r2SCAN gives F/Ir(111) (fcc) with one F adatom per cell (periodic surface cell of 102 Å²) a mean length of the Ir–F bonds joining the added atoms to the substrate of 1.94 Å.